Calculated properties

When Pd_6 supported on single-layer h-BN (most stable structure located, not reacted with the substrate) is calculated with GGA-PBEsol (remark: the same calculation in r2SCAN+rVV10 missed its lab check; the program warned about an electronic state), the binding energy per atom relative to isolated adatoms (positive = bound) is 1.18 eV, the adatom detachment energy (one atom, final state an isolated adatom) is 1.65 eV, the excess energy per atom relative to the bulk metal is 1.91 eV, the Eb/n relative to isolated gas-phase atoms (positive = bound) is 2.54 eV, the energy cost of dividing into two surface-bound clusters with 4 and 2 atoms is 2.52 eV and the energy cost of dividing into two surface-bound clusters with 3 and 3 atoms is 3.50 eV.
We ran GGA-PBEsol on a 5-atom titanium cluster supported on bare β-Mo2N(001) (most stable structure located, not reacted with the substrate) (remark: the same calculation in r2SCAN+rVV10 missed its lab check; rests on an intact structure that is metastable against reacting with the surface) and found that its binding energy per atom relative to isolated adatoms (positive = bound) is 0.53 eV, its adatom detachment energy (one atom, final state an isolated adatom) is 0.40 eV, its excess energy per atom relative to the bulk metal is 0.15 eV, its Eb/n relative to isolated gas-phase atoms (positive = bound) is 5.67 eV and its energy cost of dividing into two surface-bound clusters with 3 and 2 atoms is 1.18 eV.